Calculated properties

With r²SCAN, we obtain for Be3P2 in I-42d (spin-unpolarized) a volume of 13 Å³ per atom.